First-principles data

cubic Si (Fd-3m, cubic), substitutional Cr on the Si site at the 30° Shockley partial dislocation, Burgers vector 1/6⟨112⟩, line along ⟨110⟩, glide plane (111), core structure: glide set, with its core atoms paired along the line, one defect per 15.4 Å of line
functional: r2SCAN meta-GGA
shortest interatomic distance to Cr at the core in charge state -1: 2.38 Å
Löwdin atomic charge of Cr at the dislocation core (defect charge state -1): 0.71 e
Hirshfeld moment on the Cr atom at the dislocation core (q = -1): 3.05 Bohr magnetons
lowest-energy site to core center distance (q = -1): 0.8 Å
excess Voronoi cell volume in the defect-free core at its preferred segregation site (charge state -1): 1.9 %